First-principles data

[MS-PBEl] ZrNbSi2P2 in P4mm: formation energy = -0.71 eV per atom